When a neutral Sb antisite on the Sn site (Sb<sub>Sn</sub>) in rock-salt tin antimonide (supercell of 32 atoms, under antimony-rich conditions) is calculated with r²SCAN, the formation energy is 0.07 eV. We ran GGA-PBEsol on WMoO<sub>6</sub> in P4/n, No. 85 and found that its heat of formation is -2.11 eV per atom. We ran PBE+D3(BJ) on a 2D slab of arsenic selenide in P2<sub>1</sub>/c, No. 14 (thickness 1 layer) and found that its cleaving energy is 0.43 J m⁻². We ran GGA-PBEsol on the (001) surface of orthorhombic palladium monogermanide (12.7 Å thin film) and found that its WF is 4.53 eV. We ran r²SCAN on La<sub>2</sub>LuScO<sub>6</sub> in P3m1, No. 156 and found that its heat of formation is -3.64 eV per atom. When the (100) surface of GaAl4As5 in Imm2 (6.0 Å film) is calculated with GGA-PBEsol, the E<sub>vac</sub> − E<sub>CBM</sub> is 5.10 eV. When a neutral vacant Sn site (Va<sub>Sn</sub>) (site 4 of 4) in tin carbide in P6<sub>3</sub>mc, No. 186 (48-atom supercell) is calculated with GGA-PBEsol (remark: doubtful: the moment doesn't fit the electron count, so bands are partly filled on this k-mesh), the total spin magnetic moment of the cell is 2.862 μB and the maximum local spin moment is 0.450 μB. When Bi<sub>2</sub>Ta<sub>3</sub>NbGe<sub>4</sub>Sb<sub>2</sub> in I4mm, No. 107 is calculated with PET-OMat-S (machine-learned potential), the G<sub>VRH</sub> is 69.68 GPa, the VRH-averaged elastic modulus E is 175.5 GPa, the highest zone-center phonon frequency of the computed cell is 238.9 cm-1, the ΔH<sub>mix</sub> relative to BiNb<sub>2</sub>Ge<sub>2</sub>Sb (P4mm) and BiTa<sub>2</sub>Ge<sub>2</sub>Sb (P4mm) is -3.060 meV per atom, the ν<sub>H</sub> is 0.259 and the isotropic aggregate V<sub>P</sub> is 4.431 km s⁻¹.